DFT results

compound & symmetry & experiment & theory & remark & calculated electronic energy gap E$_{g}$ in the G0W0 approximation [eV] \\
\hline
InAl2N3 & P63mc & - & G₀W₀@r2SCAN & - & 2.80 \\
Tl$_{2}$CN$_{2}$ & P-1 & - & G₀W₀@r2SCAN & - & 2.55 \\
BaY2MgO5 & Immm & - & G₀W₀@r2SCAN & - & 5.10 \\
MgHgSe2 & I-42d & - & G₀W₀@r2SCAN & - & 2.01 \\
Pr(CN2)F & Cmcm & - & G₀W₀@r2SCAN & 4f levels left out & 5.14 \\
pyrite-type MgTe2 & Pa-3 & - & G₀W₀@r2SCAN & - & 2.21 \\
CsSmCdSe3 & Cmcm & band gap 2.47 eV (single crystal, (010) face) & G₀W₀@r2SCAN & 4f levels left out & 3.63 \\
ZnGa$_{2}$SiAs$_{4}$ & I-42m & - & G₀W₀@r2SCAN & - & 1.88 \\
AlGePo & P-3m1 & - & G₀W₀@r2SCAN & - & 1.08 \\
Cd$_{3}$BeTe$_{4}$ & I-42m & - & G₀W₀@r2SCAN & - & 2.36 \\
Ruddlesden-Popper Ba$_{2}$SnO$_{4}$ & I4/mmm & - & G₀W₀@r2SCAN & - & 4.75 \\
AgMg$_{2}$GaS$_{4}$ & I-42m & - & G₀W₀@r2SCAN & - & 3.76 \\